* cubic Ag2O, (111) surface, thickness t = 5.4 Å: DFT (r2SCAN) valence band maximum below the vacuum level 5.39 eV
* TaNb3V2C6 (space group C2/m): DFT (PBEsol) a-axis length 10.18 Å, b lattice parameter 3.084 Å, c 8.701 Å
* corundum-type In2O3 (space group R-3c): DFT (PBE) a-axis length 5.564 Å, c 14.72 Å [experimental value: a = 5.487, c = 14.51 Å (α, corundum)]
* EuIn2Bi2 (space group P-3m1), (10-10) surface, 13.9 Å film: DFT (PBEsol) (remark: doubtful) DOS within ~0.2 eV of EF 0.705 states/eV per atom, spin polarization near EF 50.92 %
* YSc5N6 (space group Cmmm), (010) surface, 6.8 Å film: PET-MAD-S 1.6 (machine-learned potential) surface energy γ 1.63 J m-2
* WS2, neutral W vacancy in a sheet, 36-atom cell: DFT (PBEsol) electron affinity 5.38 eV
* MgZn2O3 (space group I-4m2), neutral O-site vacancy (next to 2 Mg and 2 Zn), supercell size: 30 atoms: DFT (PBEsol) average outward displacement of the defect's nearest neighbors -0.107 Å, largest atomic shift in the host crystal 0.264 Å
* hcp Lu, (11-20) surface, thickness t = 7.0 Å: DFT (PBE) surface energy γ 1.11 J m-2